Within r2SCAN+rVV10, ZrTe₂ (0001) (P3̄m1) on top of K₃As (101̄0) (P6₃/mmc) (remark: this method failed a lab check: work of separation) is found to have a separation work of 0.549 J/m².

the YVO₄ (110)/Ga (010) interface was studied in r2SCAN+rVV10, where its interfacial separation equals 1.54 Å.

LaS (100) (Fm3̄m) on top of Lu₂O₃ (110) (Ia3̄) was studied in r2SCAN+rVV10 (remark: this method failed a lab check: work of separation), where its separation work equals 0.960 J/m².

ZrPtGe (001) (Pnma) on top of YSi₂ (001) (I4₁/amd), coincidence cell 2 was studied in r2SCAN+rVV10, where its separation work equals 3.49 J/m², its minimum interfacial distance equals 2.31 Å and its V_CPD equals 0.240 eV.